Computed values

r2SCAN+rVV10 predicts that PbB2O3F2 (P-3) has a ρ_calc of 5.89 g/cc, an energy relative to competing phases of 90 meV atom⁻¹ and a cohesive energy per atom of 5.80 eV per atom.